With rev-vdW-DF2, we obtain for the band of the antisymmetric C-H stretch of CH3 bonded to N (the lower in wavenumber of 2 such; 7 modes per cell) at the reacting site before the step O-Mo(NMe2)3* → O-MoH(NMe2)2* + MeN=CH2 (earlier: Mo(NMe2)4 binds at O-H and loses NMe2 as HNMe2) on α-cristobalite SiO2(101) with 4.9 single silanols per nm² (1.6 nm² cell) a ⟨d⟩ of the stretching bonds of 1.108 Å.